Computed values

Compound; Space group; System; Theory; EA [eV]
trigonal lutetium fluoride (0001) surface; P-3c1; 10.3 Å film; PBEsol; 1.92
trigonal ordered GaTe0.5Se0.5; P3m1; sheet, 4 layers; revPBE+D3(BJ); 3.65